Simulation summary

formula  symmetry  system  method  result
Rh2MoWO10  Pmm2  -  HSE06  mean density of states in a window of roughly ±0.4 eV centred on EF 0.095 states/eV per atom; spin polarisation of the electronic states near the Fermi level -55.22 %; highest spin moment of any atom 0.599 μ_B
Y4Bi3  I-43d  Sb(Bi) center, 1 in 12  HSE06  mean density of states in a window of roughly ±0.4 eV centred on EF 0.847 states/eV per atom